First-principles data

When INT2 of the aqueous acid hydrolysis of the Si–N bond in the SiF3–N(SiH3)2 silicon nitride model cluster with H3O⁺ (6 further explicit waters, etchant at 1 mol/L, associative path; at this point: adduct) is calculated with B3LYP-D4/C-PCM, the Si-N distance (bond to the leaving group) is 1.735 Å, the Si-O distance (new bond) is 1.677 Å and the angle between the new bond and the bond to the leaving group is 124 degrees.